Calculated properties

Formula, System, Functional, Remark, Ionization potential [eV]
GeSb2Te4, sheet, PBEsol, doubtful, 5.05
Mo2S3Se, 2D form, r2SCAN, doubtful, 6.14
GeSb2S2Te2, "2D form, +0.8% equibiaxial in-plane strain", r2SCAN, doubtful, 6.46
GeCrTe3, sheet, r2SCAN, -, 5.05
InGaS2, "2D form, with the lattice vectors of InGaSe2", r2SCAN, doubtful, 6.41
LaOBiS2, "2D form, -0.8% equibiaxial in-plane strain", HSE06@PBE, -, 5.47
HfZrS2Se2, "2D form, +1% equibiaxial in-plane strain", PBE, -, 6.12
GeBi2Se2Te2, 2D form, HSE06@PBE, doubtful, 6.24
Zn2NBr, "2D form, -1% equibiaxial in-plane strain", PBE, doubtful, 4.14
AlSbTe3, 2D form, AM05, doubtful, 4.39
HgZnCl4, "sheet, on the lattice of HgZnBr4", HSE06@PBE, -, 8.50
SnPtSe4, 2D form, revPBE, -, 5.43
CdBr2, "2D form, with the lattice vectors of CdCl2", PBE, -, 7.05
MoSeTe, "2D form, uniaxially strained in-plane by -0.75%, normal to a shortest lattice vector", HSE06@PBE, doubtful, 5.55
Sb2S3, sheet, SCAN, -, 5.66
Sn6MgZnO8, "2D form, +2% equibiaxial in-plane strain", PBEsol, doubtful, 4.82
HfSnS4, sheet, RPBE, -, 6.54
VReSe4, sheet, PBE, -, 5.17
WMoS4, 2D form, revPBE+SOC, -, 5.62
Bi2Se3, 2D form, r2SCAN+D3(BJ), -, 6.18
ZrNI, 2D form, HSE06@PBE, -, 5.53
GaCl3, sheet, WC, -, 7.88
S3Br, 2D form, r2SCAN+D3(BJ), -, 5.45
SnSSe, 2D form, r2SCAN+rVV10, doubtful, 6.51
MgGeBr6, sheet, HSE06@PBE, -, 7.94
Bi3SbTe6, 2D form, HSE06@PBE, -, 5.53
Al2SeS, "2D form, with the lattice vectors of Ga2SeS", PBE0@PBE, doubtful, 6.85
SnSiS2Se2, "sheet, +1.2% biaxial strain in its plane", PBEsol+D3(BJ), doubtful, 5.68
HfW2S3Se3, 2D form, HSE06@PBE, -, 5.85
MgI2, 2D form, PBEsol, -, 6.39
SnBiSbSe4, 2D form, r2SCAN, doubtful, 5.67
HfZrSiGeTe8, "2D form, uniaxial strain of +2% parallel to the shortest primitive vector", r2SCAN, doubtful, 5.09